First-principles data

hexagonal Li1 Na2 Sn1(10-10) slab (space group P63/mmc), t_film = 4.3 Å by PBE => surface energy 0.44 J/m2
cubic Co1 Ni1 Si1(110) slab (space group F-43m), t_film = 3.8 Å by PBEsol (remark: doubtful: it includes the strain energy of another functional's geometry) => surface energy 2.14 J/m2
β-GaAlO3(100) slab, t_film = 5.8 Å by PBEsol => surface energy 0.72 J/m2
InGaSb2 (space group P3m1), (11-20) surface, 8.9 Å film by PBEsol => surface energy 0.39 J/m2
hexagonal close-packed elemental ruthenium(0001) slab, t_film = 4.3 Å by LDA => surface energy 3.11 J/m2
Co2NiSi6 (space group Immm), (001) surface, 11.2 Å film by MACE-MPA-0 (machine-learned potential) => surface energy 1.52 J/m2
NiCu3 (space group C2/m), (010) surface, 7.5 Å film by WC (remark: doubtful: it includes the strain energy of another functional's geometry) => surface energy 2.10 J/m2
trigonal Al2 In1 N4 Sc1(11-20) slab (space group P3m1), t_film = 6.6 Å by LDA (remark: doubtful: it includes the strain energy of another functional's geometry) => surface energy 1.71 J/m2
cubic Fe1 Ru1(110) slab (space group Pm-3m), t_film = 8.4 Å by PBE => surface energy 2.30 J/m2
HfSnO4 (space group Cmmm), (010) surface, 3.5 Å film by PBE => surface energy 1.89 J/m2
alpha-disodium disulfide(10-10) slab (space group P-62m), t_film = 11.1 Å by PET-MAD-S 1.6 (machine-learned potential) => surface energy 0.52 J/m2
hexagonal dipalladium silicide(10-10) slab (space group P-62m), t_film = 5.6 Å by r²SCAN (remark: doubtful: it includes the strain energy of another functional's geometry) => surface energy 1.59 J/m2